{"formula": "Pb4Te3Se", "sg": "Pm-3m", "xc": "rev-vdW-DF2", "remark": "doubtful: it includes the strain energy of another functional's geometry", "energy of mixing from PbSe and PbTe in the Fm-3m structure [meV/atom]": 24.44}